Calculated properties

crystal & symmetry & system & method & calculated bandgap energy [eV] \\
\hline
tetragonal Pb4F4I3Br & I4mm, no. 107 & - & DD-r2SCANH & 3.37 \\
cubic Au7Ga & Fm-3m, no. 225 & - & HSE06 & 0.00 \\
rhombohedral SnPb3SeTe3 & R3m, no. 160 & - & r2SCAN0 & 1.45 \\
tetragonal In4Co & I4/m, no. 87 & in the Mg4Co lattice & PBEsol & 0.00 \\
monoclinic NaBO2 & C2/c, no. 15 & - & HSE06+D3 & 6.79 \\
tetragonal ScGe2NbO8 & I-4m2, no. 119 & - & HSE06 & 4.75 \\
IrAsTe & P213 & - & HSE06 & 1.54 \\
tetragonal Co2HfSi2 & I4/mmm, no. 139 & sheared by +1.2% between the [100] and [001] axes & LAK & 0.00 \\